A neutral O vacancy in O1-NiO2 (27-atom cell) was studied in PBE+D3(BJ), where its calculated largest energy gap near the Fermi level equals 0.562 eV and its calculated highest occupied to lowest unoccupied eigenvalue gap equals 0.562 eV.
Within PBEsol, a neutral Ge vacancy in SnGeO4 (space group Pmn21, no. 31) (24-atom cell) is found to have a calculated largest energy gap near the Fermi level of 1.144 eV and a calculated highest occupied to lowest unoccupied eigenvalue gap of 0.000 eV.
Within HSE06@PBE, a neutral O vacancy (next to 1 Al and 2 Ga) in Ga2Al2GeO8 (space group C2/m, no. 12) (39-atom cell) is found to have a calculated largest energy gap near the Fermi level of 4.686 eV and a calculated highest occupied to lowest unoccupied eigenvalue gap of 4.686 eV.
Al4As3P (space group P-43m, no. 215) was studied in HSE06@PBE, where its calculated largest energy gap near the Fermi level equals 2.009 eV and its calculated highest occupied to lowest unoccupied eigenvalue gap equals 2.009 eV.